diamond cubic Si, complex of tin on a lattice site and interstitial sodium, charge +1, atom: Na with 9 Si at 2.51 to 2.80 Å and 1 Sn at 2.83 Å, part of the defect; HSE06 ΔSCF on r2SCAN geometries (remark: such values missed their lab check, which had only other elements; one k-point can split like atoms by about 0.3 eV); Na 1s core-level shift with respect to the sodium interstitial in the +1 charge state: 0.01 eV